{"formula": "parallel bilayer of WSi2N4 on MoSi2N4 with its upper layer shifted 5/6 of the cell's long diagonal from AbBcBbA AbBcBbA stacking", "case": "sites lettered from the bottom, anions in capitals, strained to a common lattice, AbBcBbA BcCaCcB is at 1/3", "xc": "r2SCAN+rVV10", "remark": "not checked against measurements", "energy relative to AbBcBbA BcCaCcB stacking [meV per unit cell]": 37.91, "vdW gap d_vdW (atomic plane to atomic plane) [Å]": 3.253, "electrostatic potential difference (vacuum above minus vacuum below) [mV]": -24.6}